Computed values

crystal	system	theory	remark	result
thermal ALD of TiAl on Al-terminated γ-TiAl(110) from Ti(N(CH3)2)4, then Al(N(CH3)2)3, then H2	doses: 10 Pa for 2 s then 100 Pa for 10 s then 100 Pa for 10 s, with 5 s purges	a mean-field microkinetic model on r2SCAN+rVV10//rev-vdW-DF2 (worse than guessing on published processes)	this model missed its lab check; the model has no sink for the precursor's carbon, so any that stays limits growth; saturation is unsure, as dense layers rebuild the surface; the slab's lower magnetic state isn't used; no growth of TiAl, with solid TiC favoured; that may be false, as this functional puts deposition too far uphill; not yet steady	net Al deposition per ALD cycle at 300 °C -0.012 atoms/nm²; net Ti deposition per ALD cycle at 300 °C 0.00 atoms/nm²
thermal ALD NiAl film grown on the Al/Ni-terminated (110) surface of NiAl by dosing Ni(N,N'-dimethylacetamidinate)2 before Al(CH3)3 in each cycle	doses: 10 Pa for 2 s then 100 Pa for 10 s, with 5 s purges, Me-amd: N,N'-dimethylacetamidinate	a mean-field microkinetic model on rev-vdW-DF2 (worse than guessing on published processes)	this model missed its lab check; growth from the precursor alone may be false; the precursor already loosens a ligand as it lands; the model has no sink for the precursor's carbon, so any that stays limits growth; no growth of NiAl, with solid C favoured; that may be false, as this functional puts deposition too far uphill; the co-reactant alone keeps depositing its own metal; not yet steady	net Al deposition per ALD cycle at 400 °C 0.71 atoms/nm²; net Ni deposition per ALD cycle at 400 °C 0.00 atoms/nm²
thermal ALD of RuAl on Al-terminated RuAl(100) from [RuCl2(CO)3]2, then Al(C2H5)3	doses: 10 Pa for 2 s then 100 Pa for 10 s, with 5 s purges	a mean-field microkinetic model on RPBE//rev-vdW-DF2 (worse than guessing on published processes)	this model missed its lab check; growth from the precursor alone may be false; the model has no sink for the precursor's carbon, so any that stays limits growth; no growth of RuAl, with solid C favoured; that may be false, as this functional puts deposition too far uphill	net Al deposition per ALD cycle at 100 °C 0.00 atoms/nm²; net Ru deposition per ALD cycle at 100 °C 0.00 atoms/nm²; net Al deposition per ALD cycle at 200 °C 0.00 atoms/nm²; net Ru deposition per ALD cycle at 200 °C 0.00 atoms/nm²; net Al deposition per ALD cycle at 300 °C 0.00 atoms/nm²; net Ru deposition per ALD cycle at 300 °C 0.00 atoms/nm²
three-step thermal ALD of Al3Ti with TiBr4, Al(CH3)2Cl and H2 pulses, in that order, on Al-terminated Al3Ti(110)	doses: 10 Pa for 2 s then 100 Pa for 10 s then 100 Pa for 10 s, with 5 s purges	a mean-field microkinetic model on optB88-vdW//rev-vdW-DF2 (worse than guessing on published processes)	this model missed its lab check; saturation is unsure, as dense layers rebuild the surface; growth, with solid C favoured; the co-reactant alone keeps depositing its own metal; may be a numerical spike	net Al deposition per ALD cycle at 400 °C 2.8 atoms/nm²; net Ti deposition per ALD cycle at 400 °C 0.61 atoms/nm²
thermal ALD of CuAl2 on Al-terminated θ-CuAl2(001) from [CuI]3, then Al(CH3CH(CH2)CH3)3	doses: 10 Pa for 2 s then 100 Pa for 10 s, with 5 s purges	a mean-field microkinetic model on optB88-vdW//rev-vdW-DF2 (worse than guessing on published processes)	this model missed its lab check; growth from the precursor alone may be false; saturation is unsure, as dense layers rebuild the surface; unlimited, CVD-like growth from an endless supply of gas, off the film's composition, with solid CuI favoured; the amount may depend on the film's assumed reach; the co-reactant alone keeps depositing its own metal; the outcome rests on a by-product's vapour pressure, which is very unsure	net Al deposition per ALD cycle at 100 °C 1700 atoms/nm²; net Cu deposition per ALD cycle at 100 °C 84 atoms/nm²
thermal atomic layer deposition of IrAl on the Al/Ir-terminated IrAl(110) surface with Ir(CH2CHCH2)3 followed by Al(N(CH3)2)3 and finally H2	doses: 10 Pa for 2 s then 100 Pa for 10 s then 100 Pa for 10 s, with 5 s purges	a mean-field microkinetic model on r2SCAN+rVV10//rev-vdW-DF2 (worse than guessing on published processes)	this model missed its lab check; the model has no sink for the precursor's carbon, so any that stays limits growth; no growth of IrAl, with solid AlN favoured; that may be false, as this functional puts deposition too far uphill; not yet steady	net Al deposition per ALD cycle at 200 °C 0.14 atoms/nm²; net Ir deposition per ALD cycle at 200 °C 0.045 atoms/nm²
thermal atomic layer deposition of RhAl on the Al/Rh-terminated RhAl(110) surface with [RhCl(CO)2]2 followed by AlI3 and then H2	doses: 10 Pa for 2 s then 100 Pa for 10 s then 100 Pa for 10 s, with 5 s purges	a mean-field microkinetic model on rev-vdW-DF2 (worse than guessing on published processes)	this model missed its lab check; growth from the precursor alone may be false; the model has no sink for the precursor's carbon, so any that stays limits growth; by-products leave only because the model's crowding weakens their binding; unlimited, CVD-like growth from an endless supply of gas; the amount may depend on the film's assumed reach	net Al deposition per ALD cycle at 400 °C 250 atoms/nm²; net Rh deposition per ALD cycle at 400 °C 250 atoms/nm²
thermal ALD of Al3Ta on Al-terminated Al3Ta(110) from TaCl5, then Al(CH3CH(CH2)CH3)3	doses: 10 Pa for 2 s then 100 Pa for 10 s, with 5 s purges	a mean-field microkinetic model on optB88-vdW//rev-vdW-DF2 (worse than guessing on published processes)	this model missed its lab check; saturation is unsure, as dense layers rebuild the surface; the cycles deposit an excess of the co-reactant's metal, off the film's composition; the amount may depend on the film's assumed reach; the co-reactant alone keeps depositing its own metal; the outcome rests on a by-product's vapour pressure, which is very unsure	net Al deposition per ALD cycle at 200 °C 18000 atoms/nm²; net Ta deposition per ALD cycle at 200 °C 12 atoms/nm²